{"compound": "CuPdSn", "space_group": "I4/mmm", "method": "HSE", "density of electronic states g(E) within roughly 0.4 eV on either side of the Fermi level [states/eV per atom]": 0.302}
{"compound": "iridium gallium silicide IrGaSi", "space_group": "P2/m, monoclinic", "system": "superlattice, 1/1 stacking", "method": "vdW-DF-C09", "density of electronic states g(E) within roughly 0.4 eV on either side of the Fermi level [states/eV per atom]": 0.334}